Computed values

We ran GGA-PBEsol on BeZn3Se4 in P-43m and found that its relative permittivity ε_r (electronic contribution, averaged over directions) is 7.016, its static refractive index n(0) averaged over directions is 2.649 and its double refraction (n_e − n_o) is 0.000.
When ordered Hg0.25Mg0.75Se in Amm2, orthorhombic is calculated with GGA-PBEsol (remark: doubtful), the relative permittivity ε_r (electronic contribution, averaged over directions) is 6.453 and the static refractive index n(0) averaged over directions is 2.540.
When Cu2SiS3 in Cmc2_1, orthorhombic (+2.25% equibiaxial strain in (010), other strain components zero) is calculated with r²SCAN+D3(BJ), the relative permittivity ε_r (electronic contribution, averaged over directions) is 7.843 and the static refractive index n(0) averaged over directions is 2.800.
We ran DFT-LDA on BaSrSbF in P4/nmm, tetragonal (remark: doubtful) and found that its relative permittivity ε_r (electronic contribution, averaged over directions) is 6.970 and its static refractive index n(0) averaged over directions is 2.640.
We ran r²SCAN+D3(BJ) on Cu2AlGaTe4 in I-4 (remark: doubtful) and found that its relative permittivity ε_r (electronic contribution, averaged over directions) is 9.939 and its static refractive index n(0) averaged over directions is 3.153.
When BeCdHgTe3 in Cm, monoclinic is calculated with GGA-PBEsol (remark: doubtful), the relative permittivity ε_r (electronic contribution, averaged over directions) is 10.29, the lattice thermal conductivity (κ_xx + κ_yy + κ_zz)/3 at room temperature is 2.341 W m-1 K-1, the mean κ_lat of the monoisotopic crystal at room temperature is 2.361 W m-1 K-1 and the static refractive index n(0) averaged over directions is 3.207.
We ran GGA-PBEsol on RbO2Cl in Cmcm, orthorhombic ((001) biaxial strain, ε = +0.5%) and found that its relative permittivity ε_r (electronic contribution, averaged over directions) is 2.578 and its static refractive index n(0) averaged over directions is 1.606.
When RbKPo in I-4m2, tetragonal is calculated with r²SCAN+D3(BJ)-ATM, the relative permittivity ε_r (electronic contribution, averaged over directions) is 3.548 and the static refractive index n(0) averaged over directions is 1.884.